Within harmonic transition-state theory on optB88-vdW//rev-vdW-DF2, the reaction CH2CHC(C)O* + O* → CHCHC(C)O* + OH* on Ru(10-15) (remark: the same calculation in rev-vdW-DF2 missed its lab check on barriers) is found to have a log10 of the forward rate constant in s⁻¹ (200 °C, per site at unit coverages) of -4.7, a log10 of the forward rate constant in s⁻¹ (300 °C, per site at unit coverages) of -1.6, a log10 of the forward rate constant in s⁻¹ (400 °C, per site at unit coverages) of 0.6 and a log10 of the backward rate constant in s⁻¹ (300 °C, per site at unit coverages) of 2.7.
Within harmonic transition-state theory on optB88-vdW//rev-vdW-DF2, the reaction between adsorbed Mo(acac)2 and one oxygen adatom on Mo(321) yielding surface-bound Mo(CH3C(O)CHC(CH2)O)(acac) and OH species (acac: acetylacetonate) (remark: the same calculation in rev-vdW-DF2 missed its lab check on barriers) is found to have a log10 of the forward rate constant in s⁻¹ (200 °C, per site at unit coverages) of 3.1, a log10 of the forward rate constant in s⁻¹ (300 °C, per site at unit coverages) of 4.8, a log10 of the forward rate constant in s⁻¹ (400 °C, per site at unit coverages) of 6.0 and a log10 of the backward rate constant in s⁻¹ (300 °C, per site at unit coverages) of 4.5.